DFT results

- single Os adatom at an A-type step on Os(0001): RPBE (remark: the same calculation in r2SCAN+rVV10 missed its lab check on barriers) energy barrier for an adatom at the upper step edge to hop down to the lower terrace 0.999 eV, Ehrlich–Schwoebel barrier for hopping (step-descent saddle energy minus terrace saddle energy) -0.150 eV